4H-silicon carbide, vacancy on the Si sublattice paired with O at the C position, lowest-energy configuration for each charge state by DFT-r2SCAN (remark: not checked against measurements) → lowest diagonal component of the elastic dipole tensor in its principal axes, for charge state +1 and a Fermi level at the valence band edge (positive if it swells the crystal) -5.0 eV, intermediate principal value of the elastic dipole tensor (positive = expansive) for charge state +1, Fermi level at the VBM -1.7 eV, highest elastic dipole principal value for the defect with charge +1, Fermi level at the top of the valence band (expansion positive) 8.5 eV
zinc-blende gallium phosphide, vacancy on the Ga sublattice, lowest-energy configuration for each charge state by DFT-HSE06 (remark: not checked against measurements) → lowest diagonal component of the elastic dipole tensor in its principal axes, for charge state -2 and a Fermi level at the valence band edge (positive if it swells the crystal) -9.7 eV, intermediate principal value of the elastic dipole tensor (positive = expansive) for charge state -2, Fermi level at the VBM -3.7 eV, highest elastic dipole principal value for the defect with charge -2, Fermi level at the top of the valence band (expansion positive) -3.7 eV
α-alumina in R-3c, rhombohedral, Mn at the Al position, lowest-energy configuration for each charge state by DD-r²SCAN (remark: the supercell may bias an open shell's anisotropy; not checked against measurements) → minimum principal component of the elastic dipole tensor for q = 0 (positive = expansive) 3.0 eV, intermediate eigenvalue of the elastic dipole tensor in charge state 0 (positive for lattice expansion) 8.0 eV, largest principal value of the elastic dipole tensor in charge state 0 (positive for lattice expansion) 9.8 eV
diamond-cubic germanium, interstitial F paired with substitutional N, lowest-energy configuration for each charge state by DFT-r2SCAN → minimum principal component of the elastic dipole tensor for q = 0 (positive = expansive) -11.2 eV, intermediate eigenvalue of the elastic dipole tensor in charge state 0 (positive for lattice expansion) -10.7 eV, largest principal value of the elastic dipole tensor in charge state 0 (positive for lattice expansion) 13.2 eV
β-silicon nitride, P at the Si position paired with C at the N position, lowest-energy configuration for each charge state by DFT-HSE06 (remark: the supercell may bias an open shell's anisotropy; not checked against measurements) → lowest diagonal component of the elastic dipole tensor in its principal axes, for charge state +1 and a Fermi level at the valence band edge (positive if it swells the crystal) -6.2 eV, intermediate principal value of the elastic dipole tensor (positive = expansive) for charge state +1, Fermi level at the VBM 3.7 eV, highest elastic dipole principal value for the defect with charge +1, Fermi level at the top of the valence band (expansion positive) 5.8 eV
wurtzite gallium nitride in P6$_3$mc, hexagonal, Re at the Ga position, lowest-energy configuration for each charge state by HSEsol (remark: not checked against measurements) → lowest diagonal component of the elastic dipole tensor in its principal axes, for charge state +1 and a Fermi level at the valence band edge (positive if it swells the crystal) 0.5 eV, intermediate principal value of the elastic dipole tensor (positive = expansive) for charge state +1, Fermi level at the VBM 6.9 eV, highest elastic dipole principal value for the defect with charge +1, Fermi level at the top of the valence band (expansion positive) 8.3 eV
wurtzite beryllium oxide in P6$_3$mc, hexagonal, oxygen divacancy, lowest-energy configuration for each charge state by DFT-HSE06 (remark: not checked against measurements) → minimum principal component of the elastic dipole tensor for q = 0 (positive = expansive) -5.7 eV, intermediate eigenvalue of the elastic dipole tensor in charge state 0 (positive for lattice expansion) -5.1 eV, largest principal value of the elastic dipole tensor in charge state 0 (positive for lattice expansion) -5.1 eV
wurtzite aluminum nitride in P6$_3$mc, hexagonal, Mg at the Al position paired with B at the Al position, lowest-energy configuration for each charge state by DD-r²SCAN (remark: not checked against measurements) → minimum principal component of the elastic dipole tensor for q = 0 (positive = expansive) -2.9 eV, intermediate eigenvalue of the elastic dipole tensor in charge state 0 (positive for lattice expansion) -2.4 eV, largest principal value of the elastic dipole tensor in charge state 0 (positive for lattice expansion) 8.0 eV
silicon-I, substitutional Ga paired with substitutional Ga, lowest-energy configuration for each charge state by DFT-r2SCAN (remark: the pair may not be bound) → lowest diagonal component of the elastic dipole tensor in its principal axes, for charge state -2 and a Fermi level at the valence band edge (positive if it swells the crystal) 3.1 eV, intermediate principal value of the elastic dipole tensor (positive = expansive) for charge state -2, Fermi level at the VBM 3.4 eV, highest elastic dipole principal value for the defect with charge -2, Fermi level at the top of the valence band (expansion positive) 3.4 eV
alpha-quartz silica, interstitial Ga, at the lowest point of the migration energy curve by DFT-PBEsol (remark: not checked against measurements) → lowest diagonal component of the elastic dipole tensor in its principal axes, for charge state +1 and a Fermi level at the valence band edge (positive if it swells the crystal) 2.4 eV, intermediate principal value of the elastic dipole tensor (positive = expansive) for charge state +1, Fermi level at the VBM 5.1 eV, highest elastic dipole principal value for the defect with charge +1, Fermi level at the top of the valence band (expansion positive) 9.3 eV
hcp ruthenium, substitutional Ge by DFT-PBEsol (remark: this method missed its lab check) → P$_{min}$, lowest principal value of the elastic dipole tensor P$_{ij}$ (P > 0 for expansion) 1.1 eV, middle principal value of the elastic dipole tensor P$_{ij}$ (positive = expands the crystal) 1.1 eV, elastic dipole tensor, max. principal value (> 0 for expansion) 3.9 eV
cubic diamond (carbon), substitutional Mg paired with substitutional As, lowest-energy configuration for each charge state by DFT-HSE06 → minimum principal component of the elastic dipole tensor for q = 0 (positive = expansive) 25.1 eV, intermediate eigenvalue of the elastic dipole tensor in charge state 0 (positive for lattice expansion) 68.6 eV, largest principal value of the elastic dipole tensor in charge state 0 (positive for lattice expansion) 68.6 eV